Simulation summary

| Compound | Theory | Remark | Result |
|---|---|---|---|
| non-crystalline Se55Ge25Te20 | r2SCAN+rVV10 | a learned potential made the glass | density (d) 4.431 g/cm^3; tensile modulus 15.2 GPa; mean coordination number (MCN) 2.52; bond length (mean) 2.447 angstrom; energy of formation -0.122 eV per atom |
| non-crystalline H48C26Si16O10 (density 2.083 g/cm³) | r²SCAN | a learned potential made the glass | ε_s 4.89 |
| non-crystalline ZnO-MgO (29 mol% MgO, balance ZnO) | r2SCAN with HSE06's shift | a learned potential made the glass | refractive index at 633 nm 1.958 |
| non-crystalline As40Se60 | r2SCAN+D3 | a learned potential made the glass | ΔE_f -0.0199 eV per atom |
| amorphous Si51Ca49 oxynitride with 26% N | r2SCAN with HSE06's shift | a learned potential made the glass | theoretical E_g (Tauc) 5.19 eV; refractive index at 633 nm 1.764 |
| non-crystalline La2O3-Ta2O5-ZrO2 (14.8 mol% ZrO2 and 13 mol% Ta2O5, balance La2O3) | r2SCAN with HSE06's shift | a learned potential made the glass | theoretical E_g (Tauc) 5.04 eV; refractive index at 633 nm 2.078 |
| a-B10Co10Fe80 | r²SCAN | a learned potential made the glass | density (d) 7.612 g/cm^3; mean coordination number (MCN) 12.5; bond length (mean) 2.532 angstrom; energy of formation 0.0706 eV per atom |
| non-crystalline PbO-Bi2O3-TeO2 (molar ratio 51.3:2.6:46.2) | r²SCAN | a learned potential made the glass | ε_s 20.4 |
| non-crystalline Se58Te24P11S7 | r2SCAN with HSE06's shift | a learned potential made the glass; this method failed a lab check: Tauc gap, between like materials | theoretical E_g (Tauc) 1.16 eV |
| non-crystalline S40Ge34As19Ga7 | HSE | a learned potential made the glass | theoretical band gap (tail states excluded) 1.94 eV |
| amorphous Al36Si31Mg17Zr16 oxynitride with 50% N | r2SCAN with HSE06's shift | a learned potential made the glass | theoretical E_g (Tauc) 3.79 eV; refractive index at 633 nm 1.977 |
| non-crystalline Te59Ge22Si19 | HSE | a learned potential made the glass | theoretical band gap (tail states excluded) 1.45 eV |
| amorphous Si64Y36 oxide | HSE | a learned potential made the glass | theoretical electronic gap counting tail states 5.92 eV |
| non-crystalline Se51Sb49 | r2SCAN+rVV10 | a learned potential made the glass | density (d) 5.405 g/cm^3; tensile modulus 21.3 GPa; mean coordination number (MCN) 2.64; bond length (mean) 2.699 angstrom; energy of formation -0.132 eV per atom |
| non-crystalline P2O5-doped SiO2 (7 mol% P2O5) | r2SCAN with HSE06's shift | a learned potential made the glass | theoretical E_g (Tauc) 7.91 eV; refractive index at 633 nm 1.477 |
| non-crystalline Ta2O5-TiO2-ZrO2 (molar ratio 49.3:28.4:22.4) | r²SCAN | a learned potential made the glass | ε_s 20.3 |
| amorphous H42B25N25C8 at 2.007 g/cm³ | r2SCAN with HSE06's shift | a learned potential made the glass; this method failed a lab check: refractive index | refractive index at 633 nm 1.986 |
| amorphous Ge33As15Ga12S40 | a learned potential | - | mass per unit volume 3.874 g/cm^3; number density of atoms 41.37 atoms/nm³; average CN 3.14 |
| non-crystalline SiO2-Y2O3-Al2O3 (molar ratio 54:26.3:19.7) | r²SCAN | a learned potential made the glass | ΔE_f -3.304 eV per atom |
| non-crystalline Te50Sb35As15 | r2SCAN with HSE06's shift | a learned potential made the glass; this method failed a lab check: Tauc gap, between like materials | theoretical E_g (Tauc) 0.581 eV |
| non-crystalline SiO2-Y2O3-B2O3 (molar ratio 76.5:13.6:9.9) | r²SCAN | a learned potential made the glass | ε_s 6.37 |
| non-crystalline Sb56S30Si14 | r2SCAN with HSE06's shift | a learned potential made the glass | refractive index at 1550 nm 4.191 |
| a-Ca70Ti20B5Mg5 | r²SCAN | a learned potential made the glass | density (d) 1.852 g/cm^3; mean coordination number (MCN) 12.0; bond length (mean) 3.621 angstrom; energy of formation 0.134 eV per atom |
| a-Fe64B23Mo13 | r²SCAN | a learned potential made the glass | density (d) 7.719 g/cm^3; mean coordination number (MCN) 12.2; bond length (mean) 2.503 angstrom; energy of formation 0.0594 eV per atom |
| amorphous As45Sb20Ge5Te30 | r2SCAN+rVV10 | a learned potential made the glass | density (d) 5.477 g/cm^3; tensile modulus 24.2 GPa; mean coordination number (MCN) 2.82; bond length (mean) 2.660 angstrom; energy of formation 0.0827 eV per atom |
| amorphous Ge40Se55Te5 | r2SCAN with HSE06's shift | a learned potential made the glass | refractive index at 1550 nm 2.879 |
| a-Co46Fe24B18Ta12 | r²SCAN | a learned potential made the glass | density (d) 9.759 g/cm^3; mean coordination number (MCN) 12.1; bond length (mean) 2.488 angstrom; energy of formation -0.00758 eV per atom |
| a-Fe49Co27B14Al10 | r²SCAN | a learned potential made the glass | density (d) 7.210 g/cm^3; mean coordination number (MCN) 12.3; bond length (mean) 2.498 angstrom; energy of formation -0.0206 eV per atom |
| non-crystalline HfO2-TiO2 (39 mol% TiO2, balance HfO2) | r2SCAN with HSE06's shift | a learned potential made the glass | theoretical E_g (Tauc) 4.31 eV; refractive index at 633 nm 2.224 |
| non-crystalline Si0.77Al0.23O0.94N0.63 | r2SCAN with HSE06's shift | a learned potential made the glass | theoretical E_g (Tauc) 5.19 eV; refractive index at 633 nm 1.748 |
| non-crystalline Se50Te26Ge24 | r2SCAN with HSE06's shift | a learned potential made the glass | refractive index at 1550 nm 2.802 |
| non-crystalline S82In11Sn7 | r2SCAN+rVV10 | a learned potential made the glass | density (d) 3.059 g/cm^3; tensile modulus 20.1 GPa; mean coordination number (MCN) 2.76; bond length (mean) 2.377 angstrom; energy of formation -0.177 eV per atom |